Calculations on MoTiLaBaO6 (C2/c) with a learned potential, on a structure that the potential relaxed and DFT didn't yield a volume by a learned potential, on a structure that it relaxed and DFT didn't of 12.72 Å³ per atom, a formation energy by a learned potential, on a structure that it relaxed and DFT didn't of -3.103 eV per atom and an energy above rivals by a learned potential, on a structure that it relaxed and DFT didn't of 65 meV per atom. Calculations on Ga2Co4MnMo (P4/mmm) with a learned potential, on a structure that the potential relaxed and DFT didn't yield a volume by a learned potential, on a structure that it relaxed and DFT didn't of 12.21 Å³ per atom, a formation energy by a learned potential, on a structure that it relaxed and DFT didn't of -0.211 eV per atom and an energy above rivals by a learned potential, on a structure that it relaxed and DFT didn't of 21 meV per atom. With a learned potential, on a structure that the potential relaxed and DFT didn't, we obtain for ZnLa2O4 (Cmce) a volume by a learned potential, on a structure that it relaxed and DFT didn't of 13.87 Å³ per atom, a formation energy by a learned potential, on a structure that it relaxed and DFT didn't of -3.137 eV per atom and an energy above rivals by a learned potential, on a structure that it relaxed and DFT didn't of 56 meV per atom. Calculations on CrNi2O5 (I4_1/amd) with a learned potential, on a structure that the potential relaxed and DFT didn't yield a volume by a learned potential, on a structure that it relaxed and DFT didn't of 11.41 Å³ per atom, a formation energy by a learned potential, on a structure that it relaxed and DFT didn't of -1.387 eV per atom and an energy above rivals by a learned potential, on a structure that it relaxed and DFT didn't of 82 meV per atom.